1. CuIn2Al3O8 (Cm, no. 8): PBE (remark: doubtful) DOS near E_F (about ±0.4 eV) 0.112 states/eV per atom, spin polarization around the Fermi energy -22.43 %
2. MgNiFe4O8 (R3m), -2.4% biaxial strain in the (0001) plane: PBEsol (remark: not the ground state; doubtful: the cells may be in different spin or electronic states, so their differences needn't come from the stated change) DOS near E_F (about ±0.4 eV) 0.749 states/eV per atom, spin polarization around the Fermi energy -57.06 %, highest spin magnetic moment among all atomic sites 3.413 μ_B, strain energy per atom 36.41 meV per atom, ⟨σ_∥⟩ (tension positive) -6.679 GPa
3. FeGeSi (Cmmm): r2SCAN DOS near E_F (about ±0.4 eV) 0.335 states/eV per atom, spin polarization around the Fermi energy -13.86 %, highest spin magnetic moment among all atomic sites 1.484 μ_B
4. HfPt6Si6 (P6/mmm, no. 191), at 5 GPa: PBE (remark: doubtful) DOS near E_F (about ±0.4 eV) 0.446 states/eV per atom
5. SrCoSeO2 (P4/mmm, no. 123), on the lattice of SrCoSO2: PBE (remark: doubtful: the average over energy may be far from the value at the Fermi level itself, and can even change the other way) DOS near E_F (about ±0.4 eV) 0.758 states/eV per atom
6. cobalt(II,III) sulfide (Fd-3m, no. 227): PBEsol DOS near E_F (about ±0.4 eV) 0.670 states/eV per atom
7. Ru2CoNiSi8 (Cm), -2% uniaxial strain along [010]: PBEsol DOS near E_F (about ±0.4 eV) 0.280 states/eV per atom, strain energy per atom 2.416 meV per atom, axial stress under uniaxial loading (tensile positive) -2.723 GPa
8. Al2NAs (P3m1): r²SCAN+D3(BJ) DOS near E_F (about ±0.4 eV) 0.216 states/eV per atom
9. MnCuCo2Pt2Ni2 (P4/mmm, no. 123): PBE DOS near E_F (about ±0.4 eV) 1.155 states/eV per atom, spin polarization around the Fermi energy -36.21 %, highest spin magnetic moment among all atomic sites 3.255 μ_B
10. ordered VTa0.5Nb0.5O4 (Pm, no. 6), spins alternating (010) planes: LDA DOS near E_F (about ±0.4 eV) 0.639 states/eV per atom, spin polarization around the Fermi energy 3.30 %, highest spin magnetic moment among all atomic sites 1.029 μ_B
11. ordered SnMoS0.5Se3.5 (P3m1, no. 156): PBEsol DOS near E_F (about ±0.4 eV) 0.455 states/eV per atom
12. TaV4WC6 (P-6, no. 174), +1.6% biaxial strain in the (0001) plane, other dimensions held: PBEsol DOS near E_F (about ±0.4 eV) 0.866 states/eV per atom, strain energy per atom 10.25 meV per atom, ⟨σ_∥⟩ (tension positive) 10.49 GPa
13. Ga3Al3N5As (Cm): PBEsol DOS near E_F (about ±0.4 eV) 0.049 states/eV per atom
14. ordered Hf0.5Zr0.5C (Imma, no. 74): PBEsol DOS near E_F (about ±0.4 eV) 0.154 states/eV per atom, E − E(R-3m ordering) 0.258 meV per atom
15. ordered Hf0.375Zr0.625Si (Pm, no. 6), on the lattice of Hf3Ti5Si8: SCAN DOS near E_F (about ±0.4 eV) 0.239 states/eV per atom
16. ordered Hf0.5Ti0.5WSi2 (Pm, no. 6): PBEsol DOS near E_F (about ±0.4 eV) 0.562 states/eV per atom
17. ordered Zr0.5Ti0.5CrFe (Amm2, no. 38), -2% biaxial strain in the (010) plane: PBE DOS near E_F (about ±0.4 eV) 1.094 states/eV per atom, spin polarization around the Fermi energy -1.16 %, highest spin magnetic moment among all atomic sites 1.046 μ_B, strain energy per atom 9.239 meV per atom, ⟨σ_∥⟩ (tension positive) -5.313 GPa
18. Zr2Pt3S2Se8 (P-3m1, no. 164), +3.6% uniaxial strain along [11-20]: PBE+D3(BJ) DOS near E_F (about ±0.4 eV) 0.201 states/eV per atom, strain energy per atom 9.958 meV per atom, axial stress under uniaxial loading (tensile positive) 4.139 GPa
19. Ni2HgSn (P-6m2, no. 187): PBEsol DOS near E_F (about ±0.4 eV) 0.598 states/eV per atom
20. Bi (Im-3m): PBE+D4 DOS near E_F (about ±0.4 eV) 0.630 states/eV per atom
21. RuCo3PdSi10 (Cm, no. 8), at 12 GPa: PBEsol DOS near E_F (about ±0.4 eV) 0.236 states/eV per atom
22. ZrTiAs2 (P-6m2), P-6m2 order with 9% unlike pairs: LAK DOS near E_F (about ±0.4 eV) 0.403 states/eV per atom
23. CdSn5Se6 (Cmm2, no. 35): r2SCAN DOS near E_F (about ±0.4 eV) 0.119 states/eV per atom
24. Ti3V3Al2C4 (P3m1, no. 156), on the lattice of Ti3Ta3Al2C4: r2SCAN DOS near E_F (about ±0.4 eV) 0.471 states/eV per atom